amorphous Ga-Zn oxide (Ga:Zn = 1:2), Ga atom (bonded to 4 O at 1.81 to 1.89 Å) (the lower in coupling of 2 such), defect-free, quenched sample 4 by HSE06 on r2SCAN geometries (remark: such values missed their lab check; a learned potential made the glass) → quadrupole coupling C_Q of ⁷¹Ga -12.7 MHz
octafluorocyclobutane adsorbed on Si(111), with one CH3 on each top Si atom, coverage 0.87 per nm², intact by HSE06-D3//r2SCAN+rVV10 (remark: not checked against measurements) → adsorption energy (negative if bound) -0.21 eV
amorphous indium zinc oxide with an atomic In:Zn ratio of 5:1, Zn atom (bonded to 4 O; 2.53 Å from the defect) at interstitial H (charge +1; as a hydroxyl; nearest metals Zn at 2.5 Å, In at 2.6 Å, In at 2.7 Å, In at 2.9 Å and In at 3.1 Å) by r²SCAN (remark: not checked against measurements; a learned potential made the glass; without the cell's charged background, about 0.2 eV higher per unit of positive charge; with the core hole its sign may differ) → initial-state Zn 1s binding-energy shift (relative to its element's mean in the defect-free film) 0.02 eV, initial-state Zn 1s binding-energy shift (relative to the same atom without the defect) -0.02 eV
F-43m BAs host with zinc incorporated at 1.56% of the boron lattice positions (5.7×10²⁰ cm⁻³), periodic array of neutral dopants, at the undoped r2SCAN lattice, no spin-orbit coupling by HSE06 on r2SCAN geometries (remark: not checked against measurements) → shift of the valence band edge on doping (aligned at the host's cores) 0.197 eV, spectral weight kept by the valence band edge 83 %, share of the valence band edge on Zn 4.4 %, shift of the conduction band edge on doping (aligned at the host's cores) 0.035 eV, spectral weight kept by the conduction band edge 98 %, share of the conduction band edge on Zn 0.7 %
hexagonal lanthanum oxide, Hf–F defect pair (Hf<sub>La</sub>–F<sub>O</sub>), charge -1, spin 1/2, on the O site with 6 La at a mean 2.73 Å, about C1 symmetry, nucleus: F with 5 La at 2.59 to 2.95 Å and 2 O at 2.92 to 2.97 Å, part of the defect, 2.76 Å from the atom with the most spin by PBEsol on HSE06 geometries (remark: the cell is far too small for this state) → net spin on the atom (in its Voronoi cell) 0.002 electrons
a-HfO<sub>2</sub>/a-SiO<sub>2</sub> stack, O atom (bonded to 1 O at 1.45 Å, 1 Si at 1.75 Å and 1 Hf at 2.33 Å; bonded to the added O; 1.7 Å into the amorphous SiO2 from the interface) at interstitial O (charge 0; 2.2 Å into the amorphous SiO2 from the interface) in a stack by HSE06 (remark: one small model of the interface) → intrinsic-atomic-orbital (IAO) charge of O (ground state) -0.45 e
β-Si3N4(0001) with 6.0 OH and 6.0 NH per nm², band of the bend of NH bonded to two Si (the higher in wavenumber of 2 such; one mode per cell) at the reacting site before the step O-H* + SiMe3(NMe2) → O-SiMe3* + HNMe2, 1.5 nm² cell by rev-vdW-DF2 (remark: such values missed their lab check in r2SCAN+rVV10) → harmonic wavenumber 1167 cm-1
cobalt aluminide (CoAl) (Pm-3m, cubic), in biaxial tension in (100), equal strains in the plane, free along its normal by r²SCAN (remark: run without spin, though a magnetic state lies lower at the highest stress; past the first instability in r2SCAN) → lowest phonon frequency (over a small supercell's wavevectors without the translations, negative if imaginary, at 6% biaxial strain) 4.46 THz, lowest phonon frequency (over a small supercell's wavevectors without the translations, negative if imaginary, at 10% biaxial strain) 3.33 THz, lowest phonon frequency (over a small supercell's wavevectors without the translations, negative if imaginary, at 16% biaxial strain) -0.75 THz
*CH<sub>3</sub>C → *CH<sub>2</sub>C + *H on the Al/Ru-terminated RuAl(110) facet by r2SCAN+rVV10//rev-vdW-DF2 (remark: not checked against measurements; the slab's lower magnetic state isn't used) → reaction energy (each species adsorbed separately) 0.05 eV
amorphous 1:1:4 indium-gallium-zinc oxide, Zn atom (bonded to 4 O; 3.20 Å from the defect) at interstitial H (charge +1; as a hydroxyl; nearest metals Zn at 2.3 Å, Ga at 2.6 Å, Ga at 2.7 Å, In at 2.9 Å and Zn at 2.9 Å) by HSE06 on r2SCAN geometries (remark: such values missed their lab check; a learned potential made the glass) → quadrupole coupling C_Q of ⁶⁷Zn -14.1 MHz
elementary step SiH<sub>3</sub>N(CH<sub>3</sub>)<sub>2</sub>* → N(CH<sub>3</sub>)<sub>2</sub>* + SiH<sub>3</sub>* over the Si termination of TaSi<sub>2</sub>(10-12) in the presence of preadsorbed fluorine (15.7 atoms/nm²), 1.53 nm² cell by harmonic transition-state theory on rev-vdW-DF2 (remark: this method missed its lab check on clean surfaces' barriers; the layer has a lower arrangement that the search missed; the barrier may be too high, as the path starts above the reactants' lowest state; the surface itself rearranges; counts from the reactant's rearranged layer; the top may be too high, as its layer is in a higher form than the reactant's; the search may have missed a lower arrangement of the layer; may include a further rebuilding of the surface; only an estimate, as no saddle converged; may be too fast, as any rise to the separated fragments isn't counted) → log10 of the reaction probability per collision from the gas (300 °C, if the layer doesn't block it) -17.5
MgZnSe2 (P-4m2), interstitial Si, an ordered alloy by r2SCAN+rVV10 with HSE06 band edges (remark: a lower state may be missing; a charge may not be stable; the host's gap may be too narrow) → transition level above valence band (+2/+1) 1.41 eV, transition level below conduction band (+2/+1) 1.53 eV, transition level above valence band (+1/0) 1.58 eV, transition level below conduction band (+1/0) 1.36 eV, transition level above valence band (0/-2) 2.82 eV, transition level below conduction band (0/-2) 0.12 eV
Ni<sub>5</sub>Al<sub>3</sub> (amorphous), melt-quenched, begun with parallel moments by r2SCAN on PBEsol geometries (remark: this functional tends to overestimate metals' moments; a learned potential made the glass) → density of states at the Fermi level 0.58 states/(eV atom), energy above the Cmmm crystal 0.182 eV/atom
amorphous indium gallium oxide with an atomic In:Ga ratio of 3:1, In atom (bonded to 6 O; 3.94 Å from the defect) at an O vacancy (charge +2; the missing O was bonded to 3 In and 1 Ga; nearest metals In at 2.1 Å, In at 2.2 Å, In at 2.6 Å, Ga at 2.6 Å and In at 3.6 Å) by LAK on r2SCAN geometries (remark: such values missed their lab check, which had only other elements; a learned potential made the glass) → quadrupole coupling C_Q of ¹¹⁵In -232 MHz
SiH2(NHtBu)2 adsorbed on Ge(100)-(2×1), with one OH and one H on each dimer, and every OH on the same side of the row, coverage 0.39 per nm², reacted: split into SiC8H22N2O (with OH from the surface, unbound) and H (on Ge), 1 Si-H bond opened by RPBE-D3//r2SCAN+rVV10 (remark: not checked against measurements; other products may be lower) → reactive adsorption energy from the gas (negative if exothermic) -1.34 eV
additional C atom in a-W<sub>4</sub>N, in one cell, at the highest saddle of the easiest endless path, with nearby atoms W 1.93, W 1.98, W 2.18, W 2.23, W 2.36 Å away, without zero-point energy by RPBE on rescaled r2SCAN geometries (remark: not checked against measurements; for H in metallic glasses such barriers are mostly above the measured ones; a learned potential made the glass) → activation energy of permeation (per atom, from diamond) 1.72 eV, activation energy of diffusion 2.74 eV